Computed values

With PBEsol ΔSCF on r²SCAN+rVV10 geometries, we obtain for a surface Ti atom (bonded to 4 O, and to O of the adsorbate; 1.5 Å below the adsorbate-free surface's top heavy atom) beside reacted butanal (turned into C4H9O2 (with OH from the slab, on Ti)) on (001)-oriented anatase TiO2 after surface hydroxylation (4.7 × 10¹⁴ terminal OH groups/cm²) (adsorption density 0.78 nm⁻²) (remark: the real surface's full reconstruction is left out; its calibration, in a metal, may not carry over; other products may be lower; less sure for a transition metal in a compound) a core-level Ti 2p3/2 binding energy (from the vacuum level of the adsorbate-free surface, calibrated to one measured line) of 462.72 eV.

With PBEsol ΔSCF on r²SCAN+rVV10 geometries, we obtain for a surface Ti atom (bonded to 5 N, and to Si of the adsorbate; 0.1 Å below the adsorbate-free surface's top heavy atom) beside reacted SiMeCl3 (split into CH3Cl2Si (on Ti) and Cl (on Ti)) on pristine TiN(100) (adsorption density 0.86 nm⁻²) (remark: its lab check passed, but had no case like this; its calibration, in a metal, may not carry over; other products may be lower) a core-level Ti 2p3/2 binding energy (from the Fermi level, calibrated to one measured line) of 454.73 eV.